First-principles data

[r2SCAN] orthorhombic Tb3Ir3Ga8 in Immm: ħω_p = 2.88 eV, v_F,rms = 3.60 ×10⁵ m/s, ρ_0λ product = 23.4 ×10⁻¹⁶ Ω m², smallest principal plasma frequency = 2.14 eV, largest principal value of ω_p = 3.24 eV, ρλ product along the best axis = 19.7 ×10⁻¹⁶ Ω m²
[r2SCAN+U shifted to the HSE06 gap] orthorhombic Rb2CoPdO4 in Amm2: computed onset–gap separation (E_onset − E_gap) = 0.02 eV, direct absorption onset at α = 10 μm⁻¹ = 2.35 eV, coefficient of direct absorption for 589 nm light = 0.00 per μm, maximum theoretical PV efficiency for a 0.5-micrometer-thick absorber (direct absorption only) = 14.3 %
[r2SCAN] orthorhombic Y3Pt4In4 in Immm: R(450 nm) = 51 %, R(550 nm) = 49 %, R(633 nm) = 54 %, R(650 nm) = 56 %
[r2SCAN+U] PuZrF7 in P21: Pu-projected spin moment magnitude from a calculation with spin-orbit coupling = 4.24 μ_B, total spin magnetic moment with spin-orbit coupling = 4.86 μB per formula unit
[r2SCAN shifted to the HSE06 gap + SOC] orthorhombic Ba2MgBi2 in Ibam: index of refraction along a at a wavelength of 589 nm = 3.69, refractive index along the b axis at 589 nm = 3.50, refractive index at 589 nm for light polarized along c = 3.32
[r2SCAN] Y2AuAl in Amm2: unscreened free-carrier plasma energy ħω_p = 3.29 eV, minimum Drude plasma frequency over polarization directions = 2.28 eV, lowest bulk plasmon energy = 12.72 eV, localised surface plasmon Q factor (−ε_1/ε_2) for 633 nm light = 0.41, solar absorptivity of the opaque material = 42 %, VLT (10 nm film) = 37 %
[r2SCAN] monoclinic Hf3Au2Ga4 in C2/m: unscreened free-carrier plasma energy ħω_p = 3.70 eV, minimum Drude plasma frequency over polarization directions = 2.93 eV, lowest bulk plasmon energy = 15.13 eV, solar absorptivity of the opaque material = 46 %, VLT (10 nm film) = 22 %, width of the hyperbolic region = 0.00 eV
[r2SCAN+rVV10 shifted to the HSE06 gap] triclinic ErPSe4 in P-1: principal index of refraction at λ = 589 nm with vibration direction 22° from c = 2.63, 589 nm refractive index along an indicatrix axis inclined at 17° to b = 2.77, refractive index (589 nm, nearly ⊥ bc plane) = 2.91
[r2SCAN] rhombohedral Y2NbRh3 in R-3m: Nb–Rh nearest-neighbor distance = 2.60 Å, Y–Rh nearest-neighbor distance = 2.97 Å
[r2SCAN] tetragonal Mg4NiZn3 in P4/mmm: R(450 nm) = 75 %, R(550 nm) = 79 %, R(633 nm) = 81 %, R(650 nm) = 81 %
[r2SCAN+U+rVV10] Mn2GeCl6 in C2/m: computed minimum direct band gap = 3.70 eV
[r2SCAN] tetragonal BaNiRhP2 in I-4m2: Re(ε) at 633 nm = -0.23, imaginary part of the dielectric constant at a wavelength of 633 nm = 6.5